First-principles data

* HfO2 (Pca21), N on O's site next to Zr on Hf's site, charge 0, spin 1/2, on the O site with 3 Hf at a mean 2.10 Å, about C1 symmetry, nucleus: O with 4 Hf at 2.12 to 2.26 Å, 2.8 Å from the atom with the most spin: r2SCAN on HSE06 geometries (remark: the electron may be partly the host's own; in a test radical the isotropic part was over 25% off the all-electron value) isotropic ¹⁷O hyperfine constant A_iso -9.98 MHz, anisotropic ¹⁷O hyperfine coupling constant b (A∥ = a + 2b) -4.74 MHz
* α-aluminum oxide, complex of a Cu interstitial defect and Mg on the Al site, charge -1, spin 1/2, about C3 symmetry, nucleus: O with 4 Al at 1.85 to 1.98 Å, 3.39 Å from the atom with the most spin, mean of 3 alike: r2SCAN on HSE06 geometries (remark: this charge is never the stable one; in a test radical the isotropic part was over 25% off the all-electron value) isotropic ¹⁷O hyperfine constant A_iso -7.33 MHz, anisotropic ¹⁷O hyperfine coupling constant b (A∥ = a + 2b) -0.46 MHz